Computed values

r²SCAN gives ZrSi2-type HfSi2 (biaxially strained by +0.5% in the (010) plane) a frequency of the lowest Γ-point optical mode (negative values denote imaginary frequencies) of 109.5 cm-1.
PBEsol gives kesterite Cu2ZnSnSe4 in I-4, no. 82 (ε = -3% along [001], all other strain components zero) a calculated E_gap of 0.00 eV. Experimentally, unstrained Cu2ZnSnSe4 (kesterite, I-4) has a band gap of 1.0 eV (approximate value).
MACE-MPA-0 (machine-learned potential) predicts that SnPbGe4 in Cm, no. 8 has a V/N of 27.8 A^3/atom.
HSE06 gives Rb2Ag2SeTe in P-6m2 (-1% biaxial strain in the (10-10) plane) a calculated lowest direct band-gap energy E_dir of 0.674 eV, an energy difference ΔE with respect to the unstrained lattice of 0.978 meV/atom and an average in-plane stress (tensile positive) of -0.484 GPa.